PBEsol gives rhombohedral B$_{4}$PBiSb$_{2}$ in R3m a lowest optical phonon frequency at Γ (imaginary shown as negative) of 64.07 cm⁻¹. LDA predicts that Ni2Ge in P63/mmc (remark: without LO-TO splitting) has a top zone-centre optical mode of 312 cm⁻¹.